* monoclinic ZnMnCr2F8 in No. 12, (100) surface, 3.4 Å slab: r2SCAN (remark: not the ground state) WF 4.43 eV
* tetragonal In2CdSiAs4 in No. 121, neutral Cd-on-In antisite, 32-atom host supercell, chemical potentials taken from the elemental phases: r2SCAN formation enthalpy 1.01 eV
* tetragonal CuCa3N2O in No. 123, (110) surface, 4.9 Å slab: r2SCAN+rVV10 electronic density of states near the Fermi level (within about 0.2 eV) 0.739 states/eV per atom
* rhombohedral Cu6Pt in No. 166, (10-11) surface, 10.4 Å slab: r2SCAN γ_surf 1.72 J/m^2
* tetragonal CuNiTe in No. 129, (001) surface, 17.3 Å slab: r2SCAN γ_surf 0.45 J/m^2
* YNbN2O in Ima2: MACE-MPA-0+D3(BJ) (machine-learned potential) Debye characteristic temperature from elastic data 486.5 K
* orthorhombic ordered Sc0.75In0.25N in No. 65, neutral Sc monovacancy (site 2 of 3), supercell of 32 atoms: PBEsol (remark: doubtful: the moment doesn't fit the electron count, so bands are partly filled on this k-mesh) calculated width of the largest electronic gap close to EF 0.614 eV, calculated HOMO-LUMO gap 0.000 eV
* orthorhombic SrHN in No. 63, (001) surface, 8.1 Å slab: HISS calculated direct band gap 2.677 eV
* AuCu3-type Sn3Yb, (111) surface, 8.0 Å slab: PBEsol WF 3.86 eV
* tetragonal Ni2PdFe2Mn in No. 123: SevenNet-0 (machine-learned potential) (remark: without LO-TO splitting) top zone-centre optical mode 298 1/cm
* SrGe2O5 in C2/c, In substituting for Ge (6-fold site), 1 in 8: LDA (remark: doubtful: it includes the strain energy of another functional's geometry) substitution energy 2.04 eV
* rhombohedral CuIr2Sc4Mg in No. 166, neutral Cu-on-Ir antisite, 32-atom host supercell, chemical potentials taken from the elemental phases: HSE06 (remark: doubtful: it includes the strain energy of another functional's geometry) formation enthalpy 2.16 eV